Computed values

According to LC-ωPBE-D3(BJ)/SMD//B3LYP-D4, the aqueous cleavage of the Si-N bond of Si(OSiH3)(NH2)2-NHSiH3 (a cluster model of silicon oxynitride) by HO2⁻ (keeping its O-O bond) (3 further explicit waters, etchant at 1 mol/L, associative path) (remark: this method missed its lab check; the change with temperature is unreliable; ωB97M-V's Si-N barriers are far below those from measured etch rates) has a base-10 logarithm of the per-bond Eyring rate in s⁻¹ at 80 °C and an etchant concentration of 1 mol L⁻¹ of 3.6.
According to ωB97M-V/C-PCM//B3LYP-D4, the breaking of the silicon–oxygen bond of Si(OSiH3)3-OSiH3, a cluster mimicking SiO2, by the F⁻ anion with the NH4⁺ cation in water (reactants plus 3 explicit H2O, preformed etchant complex conc. 1 M, associative mechanism) (remark: this method missed its lab check; the change with temperature is unreliable) has a base-10 logarithm of the per-bond Eyring rate in s⁻¹ at 80 °C and a pre-associated etchant concentration of 1 mol L⁻¹ of -1.3.
At the r²SCAN-D4/SMD//B3LYP-D4 level, Si-O bond cleavage of the [SiF3-OAl(OH)3]⁻ cluster (model of Al silicate) by H3PO4 (aq) (1 M etchant, 3 more waters treated explicitly, associative channel) (remark: this method missed its lab check; the change with temperature is unreliable; the metal has fewer neighbors than in many solids, so may react far more easily than its film; the metal may hold too few waters; forms with a further bridge, which can be much lower, were left out) shows a base-10 logarithm of the per-bond Eyring rate in s⁻¹ at 80 °C and an etchant concentration of 1 mol L⁻¹ of 6.0 and a base-10 logarithm of the per-bond Eyring rate in s⁻¹ at 160 °C and an etchant concentration of 1 mol L⁻¹ of 6.4.
At the r²SCAN-D4/SMD//B3LYP-D4 level, the aqueous cleavage of the Si-Si bond of Si(OH)3-Si(SiH3)2GeH3 (a cluster model of SiGe) by HF2⁻ (3 further explicit waters, etchant at 1 mol/L, associative path) (remark: this method missed its lab check; the change with temperature is unreliable) shows a base-10 logarithm of the per-bond Eyring rate in s⁻¹ at 80 °C and an etchant concentration of 1 mol L⁻¹ of 6.4.